First-principles data

Formula  Symmetry  System  Functional  Remark  Result  lab value
ordered PdGe<sub>0.5</sub>Si<sub>0.5</sub>  Pmn2<sub>1</sub>  (100) surface, 3.5 Å thick film  LDA  -  electronic density of states near the Fermi level (within about 0.2 eV) 0.416 states/eV per atom  -
CoPtSi<sub>4</sub>  R-3m  -  PBEsol  -  electronic density of states near the Fermi level (within about 0.2 eV) 0.184 states/eV per atom  -
Td-Te<sub>2</sub>W  -  -  PBEsol  doubtful: it includes the strain energy of another functional's geometry  formation energy per atom -0.1 eV/atom  formation enthalpy -38 kJ/mol (single crystal, 298.15 K, fluorine combustion calorimetry)
MoTi  Cmmm  (010) surface, 6.9 Å thick film  LDA  -  theoretical E<sub>gap</sub> 0.0 eV  -